Calculated properties

Within HSE06@PBE, PtPdSe4 (P21/c) is found to have a computed minimum direct band gap of 1.317 eV. A sheet of FeCl2 (R-3m) (4 layers) was studied in LDA, where its work function Φ equals 5.64 eV. rhombohedral Al$_{3}$In (R-3m) (ε$_{biaxial}$ = -1.5%, strain plane (111)) was studied in LDA, where its density of states within about 0.4 eV of the Fermi energy equals 0.444 states/eV per atom. The (10-10) face of rhombohedral AlCu (R-3m) (d$_{slab}$ = 6.4 Å) was studied in r2SCAN+D3(BJ), where its work function Φ equals 4.33 eV. NbWSe3Te (P3m1) was studied in optB86b-vdW (remark: doubtful), where its density of states within about 0.4 eV of the Fermi energy equals 0.467 states/eV per atom. The (11-20) face of hexagonal NbB$_{2}$ (d$_{slab}$ = 6.2 Å) was studied in PBEsol (remark: doubtful), where its density of states within about 0.2 eV of the Fermi energy equals 0.214 states/eV per atom. Within r2SCAN+rVV10, monoclinic HfSnZr$_{2}$S$_{8}$ (P2/m) is found to have an energy relative to the composition-weighted average of HfZrS$_{4}$ and SnZrS$_{4}$ in their P2/m forms of 14.14 meV atom⁻¹. Within PBEsol, NiAs-type CrSb is found to have a total magnetic moment per atom of 1.40 μB per atom. Within PBEsol, the (111) face of L12 Ag$_{3}$Au (d$_{slab}$ = 7.0 Å) is found to have a computed bandgap of 0.00 eV. Within PBE, the (101) surface of CuAl2-type Ta2Ni (I4/mcm) (9.4 Å film) (remark: doubtful: it includes the strain energy of another functional's geometry) is found to have an E$_{surf}$ of 2.98 J m-2. A neutral aluminum-site vacancy ($\mathrm{V_{Al}}$) in cubic ZnCdAl$_{4}$O$_{8}$ (F-43m) (28-atom simulation cell) was studied in PBE (remark: doubtful), where its total magnetic moment per cell equals 3.002 μ_B. A freestanding sheet of Hf$_{2}$Zr$_{2}$TeSe$_{3}$S$_{4}$ was studied in PBEsol, where its CBM depth below vacuum equals 5.16 eV. wolframite InTaO$_{4}$ was studied in optB86b-vdW (remark: doubtful: it includes the strain energy of another functional's geometry), where its formation energy per atom equals -2.56 eV atom⁻¹. Within PBE, the (010) face of monoclinic HfZrO$_{4}$ (P2$_{1}$/m) (d$_{slab}$ = 7.2 Å) is found to have a computed minimum direct band gap of 3.645 eV. Within MACE-MPA-0 (machine-learned potential), monoclinic Sb$_{4}$PO$_{4}$Cl (C2/m) is found to have a formation energy per atom of -0.99 eV atom⁻¹. Within PBEsol, Ga3Al2AsSb4 (Cm) is found to have a shortest interatomic distance d$_{min}$ of 2.472 Å. The (10-10) face of trigonal PtCu$_{5}$ (P-3m1) (d$_{slab}$ = 9.0 Å) was studied in PBEsol, where its work function Φ equals 4.84 eV. The (110) face of tetragonal K$_{2}$RbCl$_{3}$ (I4/mmm) (d$_{slab}$ = 6.3 Å) was studied in HSE06@PBE, where its computed minimum direct band gap equals 6.103 eV. Within r2SCAN, a neutral lanthanum-site vacancy ($\mathrm{V_{La}}$) in tetragonal LaFeSi (P4/nmm) (24-atom simulation cell) is found to have a density of states within about 0.4 eV of the Fermi energy of 0.772 states/eV per atom. zinc-blende SnGe was studied in PBE, where its formation energy per atom equals 0.02 eV atom⁻¹. Within MACE-MPA-0+D3(BJ) (machine-learned potential), rhombohedral In$_{2}$Ga$_{2}$Te$_{3}$S (R3m) is found to have a formation energy per atom of -0.34 eV atom⁻¹. Within HSE06@PBE, the (110) face of zinc-blende SnC (F-43m) (film thickness: 3.6 Å, termination: H) is found to have an ionization potential (IP) of 5.49 eV. Within PBE, a neutral aluminum-site vacancy ($\mathrm{V_{Al}}$) (site 2 of 3) in rhombohedral GaAl$_{3}$O$_{6}$ (R3) (40-atom simulation cell) (remark: doubtful) is found to have a total magnetic moment per cell of 2.998 μ_B. The (001) surface of LiMgN (Pnma) (7.5 Å film) was studied in PBEsol, where its CBM depth below vacuum equals 2.66 eV. Within PBE+D3(BJ), a substitutional sulfur impurity at the nitrogen site ($\mathrm{S_{N}}$) (site 2 of 2) in phenacite-type Ge$_{3}$N$_{4}$ (substituted fraction x = 1/16) (remark: doubtful: it includes the strain energy of another functional's geometry) is found to have a substitution energy of 2.35 eV. Within r2SCAN, tetragonal Sr$_{4}$Sb$_{4}$Bi$_{3}$P (I4mm) (remark: doubtful: the cell and its end members may not have kept one structure) is found to have an energy relative to the composition-weighted average of SrSbP and SrSbBi in their P4/nmm forms of 25.75 meV atom⁻¹. The (010) face of monoclinic Pt$_{2}$GeSi (P2$_{1}$/m) (d$_{slab}$ = 3.7 Å) was studied in PBE, where its work function Φ equals 4.86 eV. Within PBE, tetragonal BeZnO$_{2}$ (I-42d) is found to have a cell length a of 4.301 Å, a lattice parameter c of 8.017 Å, a calculated density of 4.764 g cm⁻³, an average distance from each atom to its closest neighbor of 1.754 Å and a shortest interatomic distance d$_{min}$ of 1.674 Å. A substitutional sulfur impurity at the oxygen site ($\mathrm{S_{O}}$) (site 1 of 4) in orthorhombic CdSn$_{5}$O$_{6}$ (Pmm2) (substituted fraction x = 1/12) was studied in rVV10, where its substitution energy equals 2.11 eV. A nitrogen substitutional ($\mathrm{N_{C}}$) in cubic diamond (C) (substituted fraction x = 1/54) was studied in r2SCAN (remark: doubtful: it includes the strain energy of another functional's geometry), where its substitution energy equals 4.58 eV. Within PBE, a neutral ruthenium-site vacancy ($\mathrm{V_{Ru}}$) in cubic RuCuAl (F-43m) (24-atom simulation cell) is found to have a computed occupied-unoccupied gap of 0.000 eV. The (001) surface of PtCu2Al2 (C2/m) (4.5 Å film) was studied in EAM (force field), where its E$_{surf}$ equals 1.73 J m-2.